Simulation summary

Compound & Case & Method & Remark & Result \\
\hline
AlN(10-10), with one OH on each top Al and one H on each top N & reaction O-H* + Si2Cl6 → O-Si(SiCl3)Cl2* + HCl (first ligand exchange; SiCl3 = trichlorosilyl), 0.93 nm² cell & ωB97M-V//r²SCAN+rVV10 & r2SCAN+rVV10 missed its lab check on barriers; a barrierless path may exist; a lower path may exist & ΔE‡ (from the adsorbed state) 0.44 eV; ΔE‡ measured from the infinitely separated reactants -0.32 eV; E_a,rev (from an intermediate) 1.10 eV; overall activation energy, largest rise from any state to a later one, with desorption included 0.49 eV \\
Si dangling bond (backed by two C and one O) with added H near the interface of SiO2 on 3C-SiC(001) & 0.7 Å into the 3C-SiC from interface 1 & r²SCAN & one site in one model; a lower structure may be missing; the same calculation in HSE06 missed its lab check & passivation reaction energy (negative if exothermic) exchanging atoms with H2 molecules (Fermi level at mid-gap of 3C-SiC) -1.32 eV \\